Computed values

crystal	space group	theory	cell volume per atom [Å³/atom]
trigonal Ga2AlBAs4	P3m1	vdW-DF3-opt1	20.6